formula; symmetry; system; functional; remark; net spin on the atom (in its Voronoi cell) [electrons]
monoclinic HfO2; P21/c; Sr on Hf's site next to interstitial H, charge 0, spin 1/2, about C1 symmetry, nucleus: Sr with 7 O at 2.30 to 2.49 Å and 1 H at 2.75 Å, part of the defect, 2.36 Å from the atom with the most spin; PBEsol on HSE06 geometries; this charge is never the stable one; 0.019